Calculated properties

| crystal | space group | functional | result |
|---|---|---|---|
| Au₇Zn₂Al₂ | Imm2, No. 44 | DFT (r2SCAN) | mean Bader charge (Au) -0.72 e; mean Bader charge (Zn) 0.59 e; mean Bader charge (Al) 1.91 e |
| WNiPt14 | P4/mmm | DFT (r2SCAN) | mean Bader charge (W) 1.49 e; mean Bader charge (Ni) 0.59 e; mean Bader charge (Pt) -0.15 e |
| DyBi₂O₄I | P4/mmm, No. 123 | DFT (r2SCAN) | mean Bader charge (Dy) 2.25 e; mean Bader charge (Bi) 1.83 e; mean Bader charge (O) -1.32 e; mean Bader charge (I) -0.65 e |
| Al(SeO₄)F | C2/c, No. 15 | DFT (r2SCAN) | mean Bader charge (Al) 2.63 e; mean Bader charge (Se) 3.09 e; mean Bader charge (O) -1.21 e; mean Bader charge (F) -0.89 e |
| Ba₃Pd₄In₂ | C2/m, No. 12 | DFT (r2SCAN) | mean Bader charge (Ba) 1.19 e; mean Bader charge (Pd) -0.90 e; mean Bader charge (In) 0.00 e |
| Rb2AgCrSe4 | Fddd | r2SCAN+rVV10 | mean Bader charge (Rb) 0.81 e; mean Bader charge (Ag) 0.26 e; mean Bader charge (Cr) 1.16 e; mean Bader charge (Se) -0.76 e |
| Sr₄Mg₃Rh₂ | C2/m, No. 12 | DFT (r2SCAN) | mean Bader charge (Sr) 1.08 e; mean Bader charge (Mg) 0.57 e; mean Bader charge (Rh) -3.01 e |
| Ag₂RhF₈ | C2/m, No. 12 | DFT (r2SCAN) | mean Bader charge (Ag) 1.28 e; mean Bader charge (Rh) 2.08 e; mean Bader charge (F) -0.58 e |
| NbPd6Cu5 | Cmmm | DFT (r2SCAN) | mean Bader charge (Nb) 1.53 e; mean Bader charge (Pd) -0.40 e; mean Bader charge (Cu) 0.17 e |
| Eu3FeO6 | Cmc21 | r2SCAN+U | mean Bader charge (Eu) 2.07 e; mean Bader charge (Fe) 1.72 e; mean Bader charge (O) -1.32 e |
| Na₄WO₅ | P-1, No. 2 | DFT (r2SCAN) | mean Bader charge (Na) 0.87 e; mean Bader charge (W) 3.08 e; mean Bader charge (O) -1.31 e |
| ScTaNb4 | P-1 | DFT (r2SCAN) | mean Bader charge (Sc) 1.28 e; mean Bader charge (Ta) -0.27 e; mean Bader charge (Nb) -0.25 e |
| YHf₄Rh₅ | P4/mmm, No. 123 | DFT (r2SCAN) | mean Bader charge (Y) 1.59 e; mean Bader charge (Hf) 1.64 e; mean Bader charge (Rh) -1.63 e |
| YCm4N5 | I4/m | DFT (r2SCAN) | mean Bader charge (Y) 1.96 e; mean Bader charge (Cm) 1.74 e; mean Bader charge (N) -1.79 e |
| La₄SnAs₂ | I-42d, No. 122 | r2SCAN+rVV10 | mean Bader charge (La) 1.33 e; mean Bader charge (Sn) -1.80 e; mean Bader charge (As) -1.77 e |
| CeUH2Br4 | P-6m2 | r2SCAN+rVV10 | mean Bader charge (Ce) 1.88 e; mean Bader charge (U) 1.92 e; mean Bader charge (H) -0.60 e; mean Bader charge (Br) -0.65 e |
| FeGaAl | I4mm, No. 107 | DFT (r2SCAN) | mean Bader charge (Fe) -1.13 e; mean Bader charge (Ga) -0.48 e; mean Bader charge (Al) 1.61 e |
| Rb₃Sn₄Br₁₂ | Im-3, No. 204 | r2SCAN+rVV10 | mean Bader charge (Rb) 0.88 e; mean Bader charge (Sn) 1.26 e; mean Bader charge (Br) -0.64 e |
| Y₃ScSi₂ | Immm, No. 71 | DFT (r2SCAN) | mean Bader charge (Y) 1.39 e; mean Bader charge (Sc) 0.71 e; mean Bader charge (Si) -2.44 e |
| Ba₂Cu₂AlF₁₂ | P-1, No. 2 | DFT (r2SCAN) | mean Bader charge (Ba) 1.77 e; mean Bader charge (Cu) 1.60 e; mean Bader charge (Al) 2.64 e; mean Bader charge (F) -0.78 e |
| BaZn₃(BO₃)₂F₂ | P-3, No. 147 | DFT (r2SCAN) | mean Bader charge (Ba) 1.72 e; mean Bader charge (Zn) 1.37 e; mean Bader charge (B) 2.41 e; mean Bader charge (O) -1.50 e; mean Bader charge (F) -0.82 e |
| MgMnFeO₄ | P4₁22, No. 91 | r2SCAN+U | mean Bader charge (Mg) 1.75 e; mean Bader charge (Mn) 1.84 e; mean Bader charge (Fe) 1.82 e; mean Bader charge (O) -1.35 e |
| Y₁₀Au₃As₈O₁₀ | I4, No. 79 | DFT (r2SCAN) | mean Bader charge (Y) 2.13 e; mean Bader charge (Au) -0.58 e; mean Bader charge (As) -0.64 e; mean Bader charge (O) -1.45 e |
| Sc₂SeS₂ | Immm, No. 71 | DFT (r2SCAN) | mean Bader charge (Sc) 1.86 e; mean Bader charge (Se) -1.22 e; mean Bader charge (S) -1.25 e |